{"formula": "cubic yttrium(III) oxide", "sg": "Ia-3", "case": "H_i–Ge_Y pair, charge +1, spin 1/2, on the Y site with 6 O at a mean 2.28 Å, about C1 symmetry, nucleus: O with 1 Ge at 1.82 Å and 3 Y at 2.32 to 2.47 Å, 1.82 Å from the atom with the most spin", "xc": "DFT-HSE06", "remark": "this charge is never the stable one", "smallest-magnitude principal value of the ¹⁷O hyperfine tensor [MHz]": -27.6, "¹⁷O HFC principal value Aii (second largest in magnitude) [MHz]": -27.8, "oxygen-17 hyperfine interaction tensor eigenvalue farthest from zero [MHz]": -69.5, "core-polarization contribution to the ¹⁷O isotropic hyperfine coupling constant [MHz]": 10.8}
{"formula": "CoCp(CO)2 adsorbed on fluorinated rutile TiO2(110), with 5.2 terminal F and 5.2 bridging F per nm²", "case": "molecularly adsorbed at 0.87 per nm²", "xc": "r²SCAN+rVV10", "remark": "not checked against measurements; the gap nearly closes, so it's sensitive to the cell and method; depends on the slab's thickness; the surface is metastable, as it has a lower form", "adsorption energy E_ads (negative = exothermic) [eV]": -1.17}
{"formula": "rutile germanium oxide", "case": "vanadium-for-Ge substitution, ground-state structure at each charge state q", "xc": "DFT-r2SCAN", "remark": "not checked against measurements", "E(0/-) - E_VBM [eV]": 2.19, "pressure coefficient of ε(0/-1) − EV [meV/GPa]": 18, "pressure coefficient of the depth of the (0/-1) charge transition level below the conduction band edge [meV/GPa]": 33}
{"formula": "zinc telluride (ZnTe)", "case": "Gd_Zn", "xc": "r²SCAN+rVV10 with HSE06 band edges + a polaron self-interaction correction", "remark": "a charge may not be stable; this method missed its lab check on levels", "E_ZPL (hole capture, initial charge 0) [eV]": 1.79, "reorganisation energy λ for hole capture by a centre of charge 0 [eV]": 0.34, "avg. phonon energy (h⁺ capture at q = 0) [meV]": 16, "lower bound on the Huang–Rhys factor S for hole capture in charge state 0": 21.3, "classical hole capture barrier (q = 0) [eV]": 1.57, "full width at half maximum of the emission band at room temperature for hole capture at charge 0 [eV]": 0.32}